Computed values

When a surface Co atom (bonded to H and 9 Co, and to Si of the adsorbate; 0.1 Å above the adsorbate-free surface's top heavy atom) beside reacted SiHCl3 (split into Cl2Si (on Co), H (on Co) and Cl (on Co)) on bare Co(0001) (coverage 1.19 per nm²) is calculated with r2SCAN on r2SCAN+rVV10 geometries (remark: other products may be lower), the Bader charge of Co (ground state) is -0.08 e, the Bader charge of Co (with the core hole, counting its charge) is -0.14 e, the local spin moment of Co (ground state) is 1.43 μB and the local spin moment of Co (with the core hole) is 0.26 μB. We ran PBEsol ΔSCF on r2SCAN+rVV10 geometries on a surface Ti atom (bonded to 5 N, and to O of the adsorbate; 0.3 Å above the adsorbate-free surface's top heavy atom; one of 3 alike) beside the adsorbed product of the step RuO4 → RuO3* + O* on clean TiN(100) surface (surface concentration Γ = 0.86 nm⁻²) (remark: its lab check passed, but had no case like this; may be in another magnetic state; its calibration, in a metal, may not carry over; the product may have lower forms) and found that its core-level Ti 2p3/2 binding energy (from the Fermi level, calibrated to one measured line) is 455.18 eV. When an O atom (bonded to 4 In; 2.82 Å from the defect) at an O vacancy holding one H (charge +1; as H on metal; the missing O was bonded to 2 In and 1 Ga; nearest metals Ga at 2.0 Å, In at 2.4 Å, In at 2.7 Å, In at 3.1 Å and In at 3.3 Å) in non-crystalline In–Ga–Zn oxide with [In]:[Ga]:[Zn] = 10:1:1 is calculated with r²SCAN (remark: not checked against measurements; a learned potential made the glass; without the cell's charged background, about 0.2 eV higher per unit of positive charge; with the core hole its sign may differ), the initial-state O 1s binding-energy shift (relative to its element's mean in the defect-free film) is 0.72 eV and the initial-state O 1s binding-energy shift (relative to the same atom without the defect) is 0.28 eV. When the aqueous cleavage of the Si-Si bond of SiF3-SiH3 (a cluster model of silicon) by HF (3 further explicit waters, etchant at 1 mol/L, an alternative to the lowest path found, associative path) is calculated with ωB97M-V/SMD//B3LYP-D4 (remark: this method missed its lab check), the Gibbs energy barrier at 25 °C (largest rise from the reactants or any minimum reached first) is 106.6 kJ/mol. When the second transition state in the aqueous cleavage of the Si-N bond of Si(OH)2-NH in the ring Si(OH)2NH(SiH2NH)2 (a cluster model of silicon nitride) by HF2⁻ (3 further explicit waters, etchant at 1 mol/L, associative path; at this point: Si-N breaks) is calculated with ωB97M-V/SMD//B3LYP-D4, the Si-N Wiberg bond order (bond to the leaving group) is 0.22, the intrinsic atomic orbital charge on the central Si is 1.89 e and the intrinsic atomic orbital charge on the leaving N is -0.98 e. We ran r2SCAN+rVV10 on the band of the Ge-Cl stretch of Cl bonded to Ge (one mode per cell) at the reacting site before the step H(g) + Cl* → HCl(g) (at a surface Ge atom next to Ge) on Si(001)-2x1 with a chemisorbed Cl layer (simulation cell of 2.4 nm²) and found that its harmonic wavenumber is 405 cm-1. We ran rev-vdW-DF2//r2SCAN+rVV10 on the reaction O-H* + Hf(NMe2)4 → O-Hf(NMe2)3* + HNMe2 (Hf(NMe2)4 = tetrakis(dimethylamido)hafnium) at a full inhibitor layer of (dimethylamino)trimethylsilane (bound by SiMe3(NMe2) + H* → SiC3H9* + C2H7N; 2.7 per nm²) on amorphous MoO3 with 4.1 OH per nm² (a model of molybdenum's native oxide) (1.46 nm² cell) (remark: not checked against measurements; a surface atom is drawn up, over an unknown barrier; from a constrained structure, not a true saddle; its electronic state is in doubt; may be too low, as electrons probably enter the slab's coarsely sampled conduction band; one patch of a glass that a learned potential made; the top may be a constrained point on the way into the layer) and found that its transition-state energy (relative to the separated reactants) is 0.14 eV. We ran scalar-relativistic r2SCAN on the nitrogen–neon neutral-atom pair in isolation (zero of energy at infinitely separated atoms, lowest electronic state obtained) (remark: not checked against measurements) and found that its interaction energy (0.07 Å apart) is 9168.7 eV, its interaction energy (0.1 Å apart) is 5466.2 eV, its interaction energy (0.125 Å apart) is 3836.0 eV, its interaction energy (0.15 Å apart) is 2817.6 eV, its interaction energy (0.2 Å apart) is 1684.4 eV and its interaction energy (0.25 Å apart) is 1112.9 eV.